Within SevenNet-l3i5+D3(BJ) (machine-learned potential), a 2D sheet of rhombohedral HgSe₂Sn (space group R3m) (3 ML) is found to have a cleavage energy of 0.38 J/m2.
A 2D sheet of monoclinic Hf₂Pt₃S₇Se₃ (space group Cm) (1-layer) was studied in rVV10, where its cleavage energy equals 0.39 J/m2.
A 2D sheet of monoclinic I₂S₂Zr (space group C2/m) (1-layer) was studied in MACE-MPA-0+D3(BJ) (machine-learned potential), where its cleavage energy equals 0.25 J/m2.
A 2D sheet of monoclinic In₈S₂Se₅Te (space group Pm) (2 ML) was studied in r2SCAN+D4, where its cleavage energy equals 0.22 J/m2.
A 2D sheet of orange HgI₂ (space group I4₁/amd) (2 ML) was studied in PET-MAD-S 1.6+D3(BJ) (machine-learned potential), where its cleavage energy equals 0.25 J/m2.
Within r2SCAN+D3(BJ), a 2D sheet of rhombohedral Bi₂PoSe₂ (space group R3m) (3 ML) is found to have a cleavage energy of 0.51 J/m2.
A 2D sheet of orthorhombic Ga₂SSe (space group Pmn2₁) (2 ML) was studied in PET-OMat-S+D3(BJ) (machine-learned potential), where its cleavage energy equals 0.28 J/m2.
A sheet of SnZnS2 (space group P63mc) (2 layers) was studied in r2SCAN+rVV10, where its cleavage energy equals 0.95 J/m2.
Within r2SCAN+D3(BJ), a 2D sheet of rhombohedral Bi₂Po₃ (space group R-3m) (1-layer) is found to have a cleavage energy of 0.41 J/m2.
Within rVV10, a 2D sheet of monoclinic GaIn₇Se₈ (space group Cm) (1-layer) is found to have a cleavage energy of 0.33 J/m2.
Within r2SCAN+D3(BJ), a 2D sheet of monoclinic Se₆Ti₂Zr (space group C2/m) (1-layer) is found to have a cleavage energy of 0.35 J/m2.
A 2D sheet of orthorhombic S₄SnZr (space group Pmc2₁) (1-layer) was studied in PET-OMAD-S+D3(BJ) (machine-learned potential), where its cleavage energy equals 0.54 J/m2.